compound & symmetry & system & method & remark & surface energy [J/m2] \\
\hline
MgZr$_{8}$(041) slab & Cmcm, orthorhombic & - & r2SCAN meta-GGA & - & 1.7 \\
SbSe$_{2}$(11-22) slab & P-3m1, trigonal & - & r2SCAN+rVV10 & - & 0.3 \\
SbAsSe$_{3}$(102) slab & Pnma, orthorhombic & - & r2SCAN+rVV10 & - & 0.2 \\
NaGaO$_{2}$(110) slab & Pna2$_{1}$, orthorhombic & - & r2SCAN meta-GGA & may be polar & 1.3 \\
Mo2TeS3 & P3m1 & (11-20) surface & r2SCAN+rVV10 & - & 1.7 \\
baddeleyite-type HfO$_{2}$(111) slab & - & - & r2SCAN meta-GGA & - & 1.5 \\
DyFeO$_{3}$(310) slab & Pm-3m, cubic & - & r2SCAN+U & perhaps lowered by a distortion & 0.4 \\
Nd2Mo4O15 & P-1 & (101) surface & r2SCAN meta-GGA & - & 0.4 \\
Sr$_{2}$Ta$_{2}$O$_{7}$(010) slab & C2/m, monoclinic & - & r2SCAN meta-GGA & - & 0.8 \\
Ba$_{3}$Pt$_{7}$B$_{2}$(01-18) slab & R-3m, rhombohedral & - & r2SCAN meta-GGA & - & 0.8 \\
Na$_{5}$AsSe$_{4}$Br$_{2}$(010) slab & Amm2, orthorhombic & - & r2SCAN+rVV10 & - & 0.3 \\
LaGaBiSb(150) slab & C222$_{1}$, orthorhombic & - & r2SCAN+rVV10 & - & 0.8 \\
BiSc$_{6}$Se$_{5}$(10-1) slab & C2/m, monoclinic & - & r2SCAN meta-GGA & - & 0.5 \\
Sc$_{2}$Ni$_{3}$Be(10-10) slab & P6$_{3}$/mmc, hexagonal & NSP calculation & r2SCAN meta-GGA & - & 1.9 \\
Hf$_{2}$Ta$_{2}$Al$_{3}$(20-21) slab & P6/mmm, hexagonal & - & r2SCAN meta-GGA & - & 2.3 \\
Ga7BN8 & Cm & (010) surface & r2SCAN meta-GGA & - & 2.3 \\
LaIr$_{2}$Ge$_{2}$(201) slab & P4/nmm, tetragonal & - & r2SCAN meta-GGA & - & 1.4 \\
La$_{2}$SiO$_{5}$(20-1) slab & C2/c, monoclinic & - & r2SCAN+rVV10 & - & 1.0 \\
FeCoB$_{3}$(150) slab & Cmcm, orthorhombic & - & r2SCAN meta-GGA & - & 1.8 \\
Ti$_{4}$AlC$_{3}$(10-11) slab & P6$_{3}$/mmc, hexagonal & - & r2SCAN meta-GGA & - & 2.3 \\
Hf$_{3}$C$_{2}$O(310) slab & C2/m, monoclinic & - & DFT (PBEsol) & - & 1.9 \\
Hg2Cd2TeSe3 & C2 & (100) surface & r2SCAN+rVV10 & - & 0.4 \\
KInTe$_{2}$(211) slab & I4/mcm, tetragonal & - & r2SCAN meta-GGA & - & 0.3 \\
Fe2MnSi & F-43m & (331) surface & r2SCAN meta-GGA & - & 2.0 \\
Mg3NiSi3 & C2/m & (113) surface, no spin & r2SCAN meta-GGA & - & 1.0 \\
Cs$_{2}$HgAlBr$_{6}$(111) slab & Fm-3m, cubic & - & r2SCAN+rVV10 & - & 0.2 \\
Pd$_{4}$Te(011) slab & Fdd2, orthorhombic & - & r2SCAN meta-GGA & - & 1.0 \\
Tb$_{4}$RuTe(103) slab & Pnma, orthorhombic & - & r2SCAN meta-GGA & - & 0.8 \\
TbMn$_{2}$Ge$_{2}$(001) slab & I4/mmm, tetragonal & - & r2SCAN meta-GGA & - & 1.2 \\
BaPd$_{2}$O$_{4}$(101) slab & I4$_{1}$/a, tetragonal & - & r2SCAN meta-GGA & - & 1.1 \\
Na$_{3}$AgS$_{2}$(10-10) slab & R-3c, rhombohedral & - & r2SCAN meta-GGA & - & 0.5 \\
Ca$_{3}$Ga$_{2}$P$_{4}$(10-1) slab & C2/c, monoclinic & - & r2SCAN+rVV10 & - & 0.7 \\